crystal, system, functional, remark, estimated outward kinetic energy Ek retained by ZrCl₄ after ejection by a recoil of 2.143 eV [eV], estimated outward kinetic energy Ek retained by ZrCl₄ after ejection by a recoil of 2.261 eV [eV], estimated outward kinetic energy Ek retained by ZrCl₄ after ejection by a recoil of 2.52 eV [eV], estimated outward kinetic energy Ek retained by ZrCl₄ after ejection by a recoil of 3.145 eV [eV], estimated outward kinetic energy Ek retained by ZrCl₄ after ejection by a recoil of 5.241 eV [eV], estimated outward kinetic energy Ek retained by ZrCl₄ after ejection by a recoil of 8.735 eV [eV]
"initially bare monoclinic ZrO2(-111), then modified (O replaced by 2 Cl: 5.3 per nm²)", "recoil ejection of ZrCl3 from the surface, kick along the outward normal to the group ZrCl3 as a whole, which has 3 Zr-Cl bonds to the surface and whose Zr lies 1.59 Å below the highest atom, 1.33 nm² cell at 0 K", r2SCAN molecular dynamics, not checked against measurements, 0.06, 0.11, 0.20, 0.45, 1.75, 3.97